DFT results

With r2SCAN+rVV10, we obtain for hexagonal CsZnAs in No. 194 a formation energy of -0.57 eV per atom.
Calculations on tetragonal BaTaN2 in No. 129 with r2SCAN+rVV10 yield a formation energy of -1.24 eV per atom.